{"formula": "AgH3NBr", "sg": "No. 11", "case": "(010)-oriented surface, 8.9 Å film", "xc": "HSE06", "theoretical direct gap Eg,dir [eV]": 3.726}
{"formula": "Ti2MoCu intermetallic", "sg": "No. 225", "case": "V(Cu)[0] defect, 32-atom cell, from the pure elements", "xc": "PET-OMAD-S (machine-learned potential)", "formation energy [eV]": 1.90}
{"formula": "La4PdNi intermetallic", "sg": "No. 124", "case": "(101)-oriented surface, 7.1 Å film", "xc": "r2SCAN", "N(E) within ~0.2 eV of EF [states/eV per atom]": 0.988}
{"formula": "Ba4GeTeI2", "sg": "No. 10", "case": "Si(Ge) defect, 1 in 4", "xc": "PBEsol+D3(BJ)", "remark": "doubtful: it includes the strain energy of another functional's geometry", "energy of substitution [eV]": 0.57}
{"formula": "YCo2P2", "sg": "P-3m1", "case": "neutral P vacancy, 30-atom cell", "xc": "HSE06", "N(E) within ~0.4 eV of EF [states/eV per atom]": 0.471}
{"formula": "Mn3Rh2Pt", "sg": "P-3m1", "xc": "PBEsol", "polycrystalline transverse sound velocity [km s⁻¹]": 2.802, "Debye temperature (elastic) [K]": 389.0}
{"formula": "Te2As2S", "sg": "No. 2", "case": "freestanding sheet, 2 layers", "xc": "rVV10", "ionization potential (IP) [eV]": 5.46}
{"formula": "Sb4Te3", "sg": "No. 166", "case": "(11-20)-oriented surface, 8.6 Å film", "xc": "PBEsol", "ionization potential (IP) [eV]": 4.45}